r²SCAN+U (on a learned potential's structures, which DFT didn't relax again where its forces were small, with any size correction from that potential's own relaxations) gives triclinic Li1 Mn2 Na1 O5 (P-1, triclinic) (ion: Li, by: vacancy, directions: 1) a migration barrier for Li by vacancies of 0.72 eV.